ωB97M-V/SMD//B3LYP-D4 gives aqueous-phase scission of the aluminum–nitrogen bond in Al(OH)$_2$(H$_2$O)-NHAl(OH)$_2$(H$_2$O) (a molecular model for AlN) by the Cl⁻ ion (explicit solvation by 3 further H2O, 1 mol dm⁻³ etchant, mechanism in which the metal first coordinates the new ligand) (remark: this method missed its lab check; the change with temperature is unreliable; the metal has fewer neighbors than in many solids, so may react far more easily than its film; the metal may hold too few waters; ωB97M-V's barriers on metals are below measured ones; forms with a further bridge, which can be much lower, were left out) a free energy of activation ΔG$_{act}$ (80 °C, max. rise from reactants or any prior minimum) of 64.9 kJ mol⁻¹ and a log10 k (Eyring, per bond, k in s⁻¹, 80 °C, 1 M etchant) of 3.3.
ωB97M-V/SMD//B3LYP-D4 predicts that Sn–N bond scission in Sn(OH)$_3$-NHSn(OH)$_3$ (oxidized Sn nitride surface cluster) by aqueous H$_2$O$_2$ with retention of the O–O bond (explicit solvation by 3 further H2O, 1 mol dm⁻³ etchant, mechanism in which the metal first coordinates the new ligand) (remark: this method missed its lab check; the change with temperature is unreliable; a lower path may exist; the metal has fewer neighbors than in many solids, so may react far more easily than its film; the metal may hold too few waters; ωB97M-V's barriers on metals are below measured ones; forms with a further bridge, which can be much lower, were left out) has a free energy of activation ΔG$_{act}$ (80 °C, max. rise from reactants or any prior minimum) of 102.1 kJ mol⁻¹ and a log10 k (Eyring, per bond, k in s⁻¹, 80 °C, 1 M etchant) of -2.2.
ωB97M-V/SMD//B3LYP-D4 predicts that the aqueous cleavage of the Si-Ge bond of Si(GeH3)F2-GeH3 (a cluster model of SiGe) by OH⁻ (3 further explicit waters, etchant at 1 mol/L, associative path) (remark: this method missed its lab check; the change with temperature is unreliable; rough, as its top isn't a saddle; ωB97M-V's barriers for Ge and SiGe are far above those from measured etch rates) has a free energy of activation ΔG$_{act}$ (80 °C, max. rise from reactants or any prior minimum) of 49.2 kJ mol⁻¹ and a log10 k (Eyring, per bond, k in s⁻¹, 80 °C, 1 M etchant) of 5.6.
ωB97M-V/SMD//B3LYP-D4 predicts that the Si-N cleavage reaction in the SiN_x wet etch by aqueous H$_2$SO$_4$ (model cluster Si(NHSiH$_3$)$_2$(OH)-NHSiH$_3$) (3 extra explicit H2O, [preassociated etchant] = 1 M, associative mechanism) (remark: this method missed its lab check; the change with temperature is unreliable; ωB97M-V's Si-N barriers are far below those from measured etch rates) has a free energy of activation ΔG$_{act}$ (80 °C, max. rise from reactants or any prior minimum) of 30.8 kJ mol⁻¹, a lg(k/s⁻¹) per bond from Eyring theory at 80 °C and c(preassociated etchant) = 1 mol/L of 8.3, a free energy of activation ΔG$_{act}$ (160 °C, max. rise from reactants or any prior minimum) of 47.8 kJ mol⁻¹ and a lg(k/s⁻¹) per bond from Eyring theory at 160 °C and c(preassociated etchant) = 1 mol/L of 7.2.
ωB97M-V/SMD//B3LYP-D4 predicts that Ge–N bond cleavage in Ge(OH)$_3$-NH$_2$ (a cluster model of an oxidized germanium nitride surface) by HCl in aqueous solution (3 extra explicit H2O, [preassociated etchant] = 1 M, associative mechanism) (remark: this method missed its lab check; the change with temperature is unreliable) has a Gibbs free energy barrier at 80 °C (largest rise from the reactants or any preceding minimum, including off-path minima) of 35.4 kJ mol⁻¹ and a lg(k/s⁻¹) per bond from Eyring theory at 80 °C and c(preassociated etchant) = 1 mol/L of 7.6.
ωB97M-V/SMD//B3LYP-D4 gives the aqueous cleavage of the Si-O bond of Si(OSi(OH)3)F2-OSi(OH)3 (a cluster model of SiO2) by H3PO4 (microsolvated by 3 extra waters, 1 mol/L etchant, associative route) (remark: this method missed its lab check; the change with temperature is unreliable) a free energy of activation ΔG$_{act}$ (80 °C, max. rise from reactants or any prior minimum) of 64.1 kJ mol⁻¹, a log10 k (Eyring, per bond, k in s⁻¹, 80 °C, 1 M etchant) of 3.4, a free energy of activation ΔG$_{act}$ (160 °C, max. rise from reactants or any prior minimum) of 82.6 kJ mol⁻¹ and a log10 k (Eyring, per bond, k in s⁻¹, 160 °C, 1 M etchant) of 3.0.
ωB97M-V/SMD//B3LYP-D4 gives the aqueous cleavage of the Hf-O bond of Hf(OH)3-OTi(OH)3 (a cluster model of doped or mixed HfO2) by F⁻ (3 further explicit waters, etchant at 1 mol/L, a path on which the metal first binds the new group) (remark: this method missed its lab check; the change with temperature is unreliable; the metal has fewer neighbors than in many solids, so may react far more easily than its film; the metal may hold too few waters; ωB97M-V's barriers on metals are below measured ones; forms with a further bridge, which can be much lower, were left out) a free energy of activation ΔG$_{act}$ (80 °C, max. rise from reactants or any prior minimum) of 64.2 kJ mol⁻¹ and a log10 k (Eyring, per bond, k in s⁻¹, 80 °C, 1 M etchant) of 3.4.
ωB97M-V/SMD//B3LYP-D4 predicts that the wet-etch step in which aqueous HF$_2$⁻ breaks the Si-C bond of the SiCN cluster model Si(NH$_2$)$_3$-CH$_2$SiH$_3$ (microsolvated by 3 extra waters, 1 mol/L etchant, associative route) (remark: this method missed its lab check; the change with temperature is unreliable; probably overstates the barrier, as another protonated group would leave first) has a Gibbs free energy barrier at 80 °C (largest rise from the reactants or any preceding minimum, including off-path minima) of 117.3 kJ mol⁻¹ and a log10 k (Eyring, per bond, k in s⁻¹, 80 °C, 1 M etchant) of -4.5.
ωB97M-V/SMD//B3LYP-D4 predicts that the aqueous cleavage of the Ga-O bond of [Ga(OH)3-OSi(OH)3]⁻ (a cluster model of a silicate of Ga) by water (3 extra explicit H2O, pure water, hydrolysis reaction) (remark: this method missed its lab check; the change with temperature is unreliable; the metal has fewer neighbors than in many solids, so may react far more easily than its film; the metal may hold too few waters; ωB97M-V's barriers on metals are below measured ones; forms with a further bridge, which can be much lower, were left out) has a free energy of activation ΔG$_{act}$ (80 °C, max. rise from reactants or any prior minimum) of 81.4 kJ mol⁻¹, a log10 of the Eyring rate constant per bond (s⁻¹) in pure water at 80 °C of 0.8, a free energy of activation ΔG$_{act}$ (160 °C, max. rise from reactants or any prior minimum) of 97.7 kJ mol⁻¹ and a log10 of the Eyring rate constant per bond (s⁻¹) in pure water at 160 °C of 1.2.
ωB97M-V/SMD//B3LYP-D4 predicts that HF$_2$⁻-mediated Ta–O bond breaking with NH$_4$⁺ participation in the Ta$_2$O$_5$ model compound TaO(OH)$_2$-OTaO(OH)$_2$ in water (3 extra explicit H2O, [preassociated etchant] = 1 M, via initial coordination of the entering group to the metal) (remark: this method missed its lab check; the change with temperature is unreliable; rough, as its top isn't a saddle; the metal has fewer neighbors than in many solids, so may react far more easily than its film; the metal may hold too few waters; ωB97M-V's barriers on metals are below measured ones; forms with a further bridge, which can be much lower, were left out) has a free energy of activation ΔG$_{act}$ (80 °C, max. rise from reactants or any prior minimum) of 69.3 kJ mol⁻¹ and a lg(k/s⁻¹) per bond from Eyring theory at 80 °C and c(preassociated etchant) = 1 mol/L of 2.6.
ωB97M-V/SMD//B3LYP-D4 predicts that the oxidation of the Ge–H bond in the germanium cluster model GeH(GeH$_3$)$_2$-H by HO$_2$⁻ in water (concerted oxidation with 4 additional explicit waters, etchant concentration 1 mol L⁻¹) (remark: this method missed its lab check; the change with temperature is unreliable; B3LYP-D4 and ωB97M-V disagree, so the saddle may be misplaced; probably too high, as this functional overestimates saddles with a long O-O bond; ωB97M-V's barriers for Ge and SiGe are far above those from measured etch rates) has a free energy of activation ΔG$_{act}$ (80 °C, max. rise from reactants or any prior minimum) of 140.2 kJ mol⁻¹ and a log10 k (Eyring, per bond, k in s⁻¹, 80 °C, 1 M etchant) of -7.9.
ωB97M-V/SMD//B3LYP-D4 predicts that In–O bond cleavage in In(OH)F(H$_2$O)-OIn(OH)$_2$(H$_2$O) (a cluster model of In$_2$O$_3$) by HF in aqueous solution (explicit solvation by 3 further H2O, 1 mol dm⁻³ etchant, mechanism in which the metal first coordinates the new ligand) (remark: this method missed its lab check; the change with temperature is unreliable; the metal has fewer neighbors than in many solids, so may react far more easily than its film; the metal may hold too few waters; ωB97M-V's barriers on metals are below measured ones; forms with a further bridge, which can be much lower, were left out) has a free energy of activation ΔG$_{act}$ (80 °C, max. rise from reactants or any prior minimum) of 46.5 kJ mol⁻¹ and a log10 k (Eyring, per bond, k in s⁻¹, 80 °C, 1 M etchant) of 6.0.